Calculated properties

## Si0.5Ge0.5(100)-(2×1) fully H-terminated on the dimers, with 6.5 Cl per nm² on former H sites, recoil ejection of SiCl from the surface, kick along the outward normal to the group SiCl as a whole, which has 3 Si-Ge bonds to the surface and whose Si lies 2.03 Å below the highest atom, 1.22 nm² cell at 0 K, one trajectory after a recoil of 7.543 eV
r2SCAN molecular dynamics results
Δz(SiCl, t = 12.48 fs): 0.58 Å
Δz(SiCl, t = 24.47 fs): 1.07 Å
Δz(SiCl, t = 38.27 fs): 1.52 Å
Δz(SiCl, t = 59.07 fs): 2.08 Å
Δz(SiCl, t = 79.01 fs): 2.55 Å
Δz(SiCl, t = 101.24 fs): 3.01 Å